Simulation summary

crystal; system; method; strain energy [meV/atom]; mean in-plane stress (σxx + σyy)/2 (negative in compression) [N/m]
CGePbTe; two-dimensional crystal, -1% biaxial strain in its plane; GGA-PBE; 3.700; -2.474